Computed values

Q: What does r2SCAN meta-GGA give for Cu2Sc8Zn (space group #12)?
A: The minimum Cu–Cu interatomic distance is 2.64 Å, the nearest-neighbour Sc–Cu distance is 2.71 Å and the nearest-neighbour Sc–Zn distance is 2.84 Å.

Task: estimate the r2SCAN meta-GGA result for O12Re2Y5 (space group #12).
Answer: nearest-neighbour Re–O distance 1.95 Å and nearest-neighbour Y–O distance 2.21 Å